Cs2Rh3Se4 (Fmmm) by DFT-r2SCAN (remark: the magnetic order is undecided) → net magnetization 0.0 μB/atom
Li3SrCaPN4 (P21/m) by DFT-HSE06 → net magnetization 0.0 μB/atom
Cs4NiPtAs4 (C2/m) by DFT-HSE06 → net magnetization 0.0 μB/atom
Li3Co4Al5 (P4/mmm) by DFT-r2SCAN (remark: the magnetic order is undecided) → net magnetization 0.0 μB/atom
ordered Ba0.5Sr0.5MgTaN3 (P2/c) by DFT-r2SCAN → net magnetization 0.0 μB/atom
BaRhPdInSn (P4/nmm) by DFT-r2SCAN → net magnetization 0.0 μB/atom
rock salt-derived Mg2NbN3 (C2/m) by DFT-r2SCAN → net magnetization 0.0 μB/atom
TiVP4 (Cm) by DFT-r2SCAN → net magnetization 0.0 μB/atom
Y3ScGa4O12 (Ia-3) by DFT-r2SCAN → net magnetization 0.0 μB/atom
CsYSe2 (P6_3/mmc) by DFT-r2SCAN → net magnetization 0.0 μB/atom
thallium(I) orthovanadate (Imm2) by DFT-r2SCAN → net magnetization 0.0 μB/atom
LiLa2CuO2Se2 (P4/nmm) by DFT-r2SCAN → net magnetization 0.0 μB/atom
CaAl2GeO6 (P-1) by DFT-r2SCAN → net magnetization 0.0 μB/atom
YReCoSi2 (P4/nmm) by DFT-r2SCAN → net magnetization 0.0 μB/atom
NaZr8Al2Sn4N4 (Pm) by DFT-r2SCAN → net magnetization 0.0 μB/atom
BaAgZrSbO6 (P4/nmm) by DFT-r2SCAN → net magnetization 0.0 μB/atom
K2PdSiTe4 (I4/mcm) by r2SCAN+rVV10 → net magnetization 0.0 μB/atom
CsBa2ReO6 (P2_1/c) by DFT-r2SCAN → net magnetization 0.0 μB/atom
Li2Mg30Zn8O39 (Pmm2) by DFT-r2SCAN → net magnetization 0.0 μB/atom
Cs5Ge3 (Amm2) by DFT-r2SCAN → net magnetization 0.0 μB/atom
Au4Sb4P8IF47 (P1) by HSE06+D3 → net magnetization 0.0 μB/atom
InGa3Se5 (P1) by DFT-r2SCAN → net magnetization 0.0 μB/atom
Bi2GaZrVO9 (P1) by r2SCAN+rVV10 → net magnetization 0.0 μB/atom
KBa6Sr8Gd(O2)16 (P1) by DFT-r2SCAN (remark: the magnetic order is undecided) → net magnetization 0.1 μB/atom
MgSnAs2 (Pna21) by r2SCAN+rVV10 → net magnetization 0.0 μB/atom
LuBiO2 (R-3m) by DFT-PBEsol → net magnetization 0.0 μB/atom
MgZn5Ti12O30 (P1) by DFT-r2SCAN → net magnetization 0.0 μB/atom
Co2O3 (Pbcn) by r2SCAN+U → net magnetization 0.0 μB/atom
Mg13Ni4VO18 (C2) by r2SCAN+U → net magnetization 0.0 μB/atom
CdBeS2 (Pna21) by DFT-HSE06 → net magnetization 0.0 μB/atom
Ba3Cu4Si2 (Cmmm) by DFT-r2SCAN → net magnetization 0.0 μB/atom
Cs2KCu44Ag6 (P3) by DFT-r2SCAN → net magnetization 0.0 μB/atom